First-principles data

When tetragonal MgZr2Pt(1 1 0) [P4mm] (11.7 Å slab) is calculated with DFT-r2SCAN, the surface energy is 1.54 J/m2.

We ran DFT (LDA) on an ultrathin sheet of trigonal Pt2PdSe6 [P-31m] (thickness of 2 layers) and found that its electron affinity is 4.90 eV.

When a neutral vacant Sn site (Va_Sn) (site 2 of 3) in monoclinic In2Sn3S7 [P2_1/m] (supercell size: 48 atoms) is calculated with DD-RSH-CAM, the calculated widest gap near the Fermi level is 0.800 eV and the calculated gap between filled and empty levels is 0.800 eV.

We ran r2SCAN+D3(BJ)-ATM on Zn incorporated on the Ge sublattice (Zn_Ge) (4-fold site) in monoclinic Ti2IrGe2 [C2/m] (1 in every 12 substituted) and found that its density of states within about 0.4 eV of the Fermi level is 0.583 states/eV per atom.